[PET-OMat-S (machine-learned potential)] monoclinic In2Al3P4Sb in Cm, #8: E_f = -0.4 eV atom⁻¹